Computed values

Calculations on SrS₂O in Aea2 with DFT-r2SCAN (remark: doubtful: the cell and its end members may not have kept one structure) yield an energy of mixing from SrS3 and SrO3 in the Aea2 structure of 104.8 meV/atom.